TPSS run on NaAs [No. 19], at 2 gigapascals finished: hole effective mass (harmonic mean over directions) = 0.634 m0
DFT (PBEsol) run on BaPbCu4O4 [No. 119] (remark: doubtful) finished: hole effective mass (harmonic mean over directions) = 2.156 m0
DFT (PBEsol) run on Na2H6SeSO10 [No. 1] (remark: doubtful) finished: hole effective mass (harmonic mean over directions) = 7.819 m0
DFT (PBE) run on MoSTe [No. 160], at 2 gigapascals (remark: doubtful: the gap is so narrow that the bands may be inverted) finished: hole effective mass (harmonic mean over directions) = 0.776 m0
r2SCAN meta-GGA run on ZrHfO4 [P2/c] (remark: doubtful) finished: hole effective mass (harmonic mean over directions) = 1.143 m0
DFT (PBE) run on Cs2SnCdI6 [No. 83], biaxially strained by -0.75% in the (100) plane finished: hole effective mass (harmonic mean over directions) = 0.296 m0, elastic strain energy = 0.448 meV atom⁻¹, average in-plane normal stress (+ tensile, − compressive) = -0.195 GPa
DFT (PBEsol) run on LiGaO2 [No. 92] finished: hole effective mass (harmonic mean over directions) = 1.681 m0
DFT-LDA run on NaCuO [No. 123] (remark: doubtful) finished: hole effective mass (harmonic mean over directions) = 1.918 m0
DFT (PBEsol) run on LaTaCl8 [No. 3] (remark: doubtful) finished: hole effective mass (harmonic mean over directions) = 4.029 m0
r2SCAN meta-GGA run on SnGe4Si7 [No. 8], uniaxial strain ε = +2.25% along [010] finished: hole effective mass (harmonic mean over directions) = 0.163 m0, elastic strain energy = 4.997 meV atom⁻¹, uniaxial stress (tension positive) = 3.189 GPa
DFT (PBEsol) run on GeSiO2S2 [No. 5], [010], [100] shear strain component = +0.75% (remark: doubtful) finished: hole effective mass (harmonic mean over directions) = 2.092 m0
GFN1-xTB (tight binding) run on W4S7Te [Cm], +1.6% uniaxial strain along [100], other dimensions held finished: hole effective mass (harmonic mean over directions) = 0.649 m0, elastic strain energy = 2.669 meV atom⁻¹, uniaxial stress (tension positive) = 2.994 GPa
DFT (PBEsol) run on Au6CdZrSe6 [R3], at 2 GPa finished: hole effective mass (harmonic mean over directions) = 0.545 m0
r2SCAN meta-GGA run on YSc2N3 [P21/m] finished: hole effective mass (harmonic mean over directions) = 0.360 m0, energy relative to the P2/m ordering = -17.25 meV atom⁻¹
DFT (PBE) run on LaYSc2O6 [P-3m1] finished: hole effective mass (harmonic mean over directions) = 1.652 m0
DFT (PBEsol) run on MgZnSSe [No. 156], under biaxial strain of +3% in the (0001) plane, other dimensions fixed finished: hole effective mass (harmonic mean over directions) = 0.476 m0